DFT results

With DFT (PBEsol), we obtain for ordered Sn0.25Ge0.375Si0.375 in Cm, monoclinic (-1.2% uniaxial strain parallel to [100]) a DOS within ~0.4 eV of EF of 0.069 states/eV per atom, a strain energy of 1.287 meV per atom and an axial stress under uniaxial loading (tensile positive) of -1.443 GPa.
Calculations on Fe3Co8Pd in P2/m (+1% biaxial strain in the (010) plane) with EAM (force field) yield a strain energy of 0.461 meV per atom and a mean biaxial stress (tension positive) of 0.619 GPa.
Calculations on RuNiCu in Fmm2, orthorhombic (under 15 GPa pressure) with DFT (PBE) yield an atomic volume of 11.8 Å³/atom.
With DFT-LDA, we obtain for YAgTi2O6 in I-42m, tetragonal a directionally averaged hole effective mass (harmonic mean) of 1.774 m0.
With DFT (PBE), we obtain for NbHfGa6 in C2/m, monoclinic (in the unit cell of NbVGa6) a DOS within ~0.2 eV of EF of 0.217 states/eV per atom.
With r2SCAN meta-GGA, we obtain for Sr2Tl2NP in Pmmm (at 2 GPa) a DOS within ~0.2 eV of EF of 0.464 states/eV per atom.
With DFT (PBE), we obtain for TiMoNb3Ru5 in Pm (+3% uniaxial strain along [100]) an a-axis lattice constant of 7.113 Å, a unit cell dimension b of 3.024 Å, a lattice parameter c of 7.325 Å, a crystal density of 9.839 g/cm^3, an average distance from each atom to its closest neighbor of 2.637 Å and a minimum first-shell distance around Mo of 2.556 Å.
Calculations on SrPbTi2O6 in I-42m, tetragonal with AM05 (remark: doubtful: it includes the strain energy of another functional's geometry) yield a formation enthalpy of -2.93 eV atom⁻¹.